Calculated properties

- ordinary Ge-Ge bond near the interface between GeO2 and Ge(001) (model 2), 0.0 Å into the Ge from interface 1, total charge 0, reaction: Ge-Ge + H2 → Ge-H + H-Ge: r²SCAN + transition-state theory with a kT/h prefactor (remark: one path at one site in one model; not checked against measurements) log10 of the ZPE-corrected forward rate constant in s⁻¹ at 125 °C -13.4, log10 of the ZPE-corrected forward rate constant in s⁻¹ at 400 °C -2.4, log10 of the backward rate constant in s⁻¹, including ZPE correction, at 125 °C -6.3, log10 of the backward rate constant in s⁻¹, including ZPE correction, at 400 °C 1.8
- an O vacancy near the interface of SiO2 on Si(001), 0.0 Å into the Si from interface 1, total charge 0, reaction: among the atoms of Si-Si + HCl, a step that breaks Si-Si and Cl-H and forms Si-H, Si-H and Si-Cl: HISS + transition-state theory with a kT/h prefactor (remark: one path at one site in one model; a more direct path may be much lower; not checked against measurements) log10 of the ZPE-corrected forward rate constant in s⁻¹ at 125 °C -2.1, log10 of the ZPE-corrected forward rate constant in s⁻¹ at 400 °C 4.2, log10 of the backward rate constant in s⁻¹, including ZPE correction, at 125 °C 6.0, log10 of the backward rate constant in s⁻¹, including ZPE correction, at 400 °C 9.0
- vacant O site near the interface of SiO2 on the (001) surface of Si0.75Ge0.25 strained to Si, 5.7 Å into the amorphous SiO2 from interface 1, total charge 0, reaction: Si-Si + HF → Si-F + H-Si: RPBE + transition-state theory with a kT/h prefactor (remark: one path at one site in one model; the reactants have a lower arrangement; not checked against measurements) log10 of the ZPE-corrected forward rate constant in s⁻¹ at 125 °C -1.3, log10 of the ZPE-corrected forward rate constant in s⁻¹ at 400 °C 4.7
- normal Si-O bond in the near-interface region of SiO2 on the polar faces of 4H-SiC (interface model 3), 0.2 Å into the amorphous SiO2 from interface 1, the Si face, (0001), of 4H-SiC against SiO2, total charge 0, reaction: Si-O + HF → Si-F + H-O: RPBE + transition-state theory with a kT/h prefactor (remark: one path at one site in one model; not checked against measurements) log10 of the ZPE-corrected forward rate constant in s⁻¹ at 125 °C 3.3, log10 of the ZPE-corrected forward rate constant in s⁻¹ at 400 °C 7.4, log10 of the backward rate constant in s⁻¹, including ZPE correction, at 125 °C -8.0, log10 of the backward rate constant in s⁻¹, including ZPE correction, at 400 °C 0.8